First-principles data

Q: What does r2SCAN on PBEsol geometries give for randomly placed Pt atoms on Ni sites in NiSi (Pnma) (6.2 per 100 lattice sites, or 12% of the Ni sites)?
A: The Fermi-level DOS per atom is 0.27 states/(eV atom).

Task: estimate the RPBE on rescaled r2SCAN geometries result for an unsupported Ø 1.28 nm nanowire with [110] axial orientation, made of Al (Fm-3m) (23 atoms per period).
Answer: Fermi-level DOS per atom 0.543 states/(eV atom)

Q: What does r2SCAN meta-GGA give for a freestanding 0.59-nm-thick (001)-oriented thin film of TaAs (I41md) (4 atomic layers thick, inequivalent surfaces, Ta termination on top) (remark: magnetic here, unlike the bulk, perhaps spuriously)?
A: The Fermi-level DOS per atom is 0.604 states/(eV atom).

Q: What does r2SCAN on PBEsol geometries give for randomly located nitrogen interstitial defects (N_i) in RuAl (Pm-3m) (2.8 for every 100 atomic sites of the perfect crystal)?
A: The Fermi-level DOS per atom is 0.77 states/(eV atom).